Simulation summary

[r²SCAN+U] triclinic V2GaO5 in P-1, #2: gap slope with pressure = -9.8 meV/GPa, calculated gap slope with log volume = 2.04 eV, calculated least direct gap slope with log volume = 1.99 eV, log moment slope with log volume = 0.26, hydrostatic bulk modulus = 209 GPa